Calculated properties

TiMgN2 (R-3m, #166), (10-10) surface plane, 3.5 Å film; HSE06 (remark: doubtful: it includes the strain energy of another functional's geometry); γ_surf: 2.37 J/m^2
In2Co (I4/mcm, #140), (101) surface plane, 6.3 Å film; PBEsol+SOC (remark: doubtful: the cells may differ in a second way, such as a distortion that only some of them made, so their differences needn't come from the stated change); γ_surf: 1.01 J/m^2